Computed values

SrPtZn (P63/mmc), Mg substituting for Zn, 1 in 8 by r²SCAN -> substitution energy E_sub 0.28 eV
La4NiGa3 (Pmm2), Y substituting for La (9-fold site), 1 in 16 by SevenNet-0 (machine-learned potential) -> substitution energy E_sub -0.05 eV
SrCaAg3 (Cmcm), Cd substituting for Ca, 1 in 6 by r²SCAN -> substitution energy E_sub 0.53 eV
tetragonal In5Al2As7 (indium aluminum arsenide) (I-4m2), Ti replacing In (Ti_In) (site 3 of 3), 1 in 10 by LDA (remark: doubtful: it includes the strain energy of another functional's geometry) -> substitution energy E_sub 0.50 eV
L12 NbRu3 (Pm-3m), Pd substituting for Ru, 1 in 24 by PBEsol -> substitution energy E_sub -0.48 eV
trigonal Hf5Se7Te3 (P3m1), vanadium replacing Hf (site 5 of 5), 1 in 15 by BEEF-vdW (remark: doubtful: it includes the strain energy of another functional's geometry) -> substitution energy E_sub 1.87 eV
trigonal Ba3HfTi2O9 (barium hafnium titanium oxide) (P-3m1), vanadium replacing Ti, 1 in 4 by HSE06 (remark: doubtful: the cell's symmetry or starting geometry may have kept it from a lower structure) -> substitution energy E_sub 2.22 eV
NiZn2O4 (Imma), Cd substituting for Zn (6-fold site), 1 in 8 by PBEsol -> substitution energy E_sub 1.62 eV
wolframite-type ScTaO4 (P2/c), In substituting for Ta, 1 in 8 by AM05 (remark: doubtful: it includes the strain energy of another functional's geometry) -> substitution energy E_sub 9.52 eV
orthorhombic La2MnRh3Sb4 (lanthanum manganese rhodium antimonide) (C222), Co replacing Rh (Co_Rh) (5-fold site), 1 in 9 by SevenNet-l3i5 (machine-learned potential) -> substitution energy E_sub 0.60 eV
epsilon-titanium(II) oxide, Lu replacing Ti (Lu_Ti) (3-fold site), 1 in 18 by SOGGA (remark: doubtful: it includes the strain energy of another functional's geometry) -> substitution energy E_sub 0.31 eV
rhombohedral Ti5W3C4 (titanium tungsten carbide) (R3m), Hf replacing W (Hf_W) (site 3 of 3), 1 in 12 by r²SCAN -> substitution energy E_sub -0.90 eV
cubic Rh-Pt-Ni-Ga compound RhPtNiGa (F-43m), Mn replacing Pt (Mn_Pt), 1 in 8 by MACE-MPA-0 (machine-learned potential) -> substitution energy E_sub 0.35 eV
monoclinic Ge5Si3C6 (Cm), Bi replacing Ge (Bi_Ge) (site 4 of 5), 1 in 15 by HSE06 (remark: doubtful: it includes the strain energy of another functional's geometry) -> substitution energy E_sub 3.67 eV
Ag4CdGe2S7 (Cc), Ga substituting for Ge (site 1 of 2), 1 in 4 by MACE-MPA-0 (machine-learned potential) -> substitution energy E_sub -0.54 eV
orthorhombic SrYCuS3 (strontium yttrium copper sulfide) (Cmcm), As replacing S (As_S) (5-fold site), 1 in 18 by PBEsol -> substitution energy E_sub 2.77 eV
delta-Pd2Al3, Cu replacing Pd (Cu_Pd), 1 in 18 by rVV10 (remark: doubtful: it includes the strain energy of another functional's geometry) -> substitution energy E_sub 1.28 eV
tetragonal MgCd2HgS4 (magnesium cadmium mercury sulfide) (I-42m), Br replacing S (Br_S), 1 in 16 by r2SCAN+D3(BJ)-ATM (remark: doubtful: it includes the strain energy of another functional's geometry) -> substitution energy E_sub 0.76 eV
HfSiC2 (P-4m2), P substituting for Si, 1 in 8 by r²SCAN -> substitution energy E_sub 1.25 eV
CdSe (Fm-3m), Ag substituting for Cd, 1 in 16 by HSE06 (remark: doubtful: it includes the strain energy of another functional's geometry) -> substitution energy E_sub 1.63 eV
tetragonal Pd-Au-Zn compound Pd3AuZn4 (P4/mmm), Hg replacing Au (Hg_Au), 1 in 4 by LDA (remark: doubtful: it includes the strain energy of another functional's geometry) -> substitution energy E_sub 0.42 eV
CrN2 (P63/mmc), W substituting for Cr, 1 in 18 by GAM -> substitution energy E_sub 0.62 eV
monoclinic NbVSb4 (niobium vanadium antimonide) (Cm), Ta replacing Nb (Ta_Nb), 1 in 6 by r2SCAN+SOC (remark: doubtful: it includes the strain energy of another functional's geometry) -> substitution energy E_sub 0.43 eV
orthorhombic CaZrO3 (Pnma), Ru substituting for Zr, 1 in 8 by r2SCAN+D3(BJ)-ATM (remark: doubtful: it includes the strain energy of another functional's geometry) -> substitution energy E_sub 7.95 eV
Na2CdBr4 (Cmmm), Pb substituting for Na, 1 in 8 by BEEF-vdW (remark: doubtful: it includes the strain energy of another functional's geometry) -> substitution energy E_sub 3.05 eV
trigonal LaRuSbO6 (P312), Bi replacing Ru (Bi_Ru), 1 in 6 by PBEsol -> substitution energy E_sub 0.24 eV
rocksalt gallium mononitride (Fm-3m), Ca replacing Ga (Ca_Ga), 1 in 16 by r²SCAN -> substitution energy E_sub -0.32 eV
monoclinic Mg-Sc-Ir compound MgSc6Ir5 (C2/m), Rh replacing Ir (Rh_Ir) (site 1 of 3), 1 in 10 by MACE-MPA-0 (machine-learned potential) -> substitution energy E_sub 0.07 eV
cubic HfGe (hafnium germanide) (Fm-3m), As replacing Ge (As_Ge), 1 in 16 by rev-vdW-DF2 (remark: doubtful: it includes the strain energy of another functional's geometry) -> substitution energy E_sub -0.85 eV
rhombohedral WTi2Si2C5 (R3m), B replacing C (B_C) (site 3 of 5), 1 in 20 by PBEsol -> substitution energy E_sub 1.78 eV
tetragonal KCuO (potassium copper oxide) (I4/mmm), Tl replacing K (Tl_K), 1 in 12 by HSE06 (remark: doubtful: it includes the strain energy of another functional's geometry) -> substitution energy E_sub 1.60 eV
rhombohedral La2PoH4 (R-3m), I replacing Po (I_Po), 1 in 4 by BEEF-vdW (remark: doubtful: it includes the strain energy of another functional's geometry) -> substitution energy E_sub -0.06 eV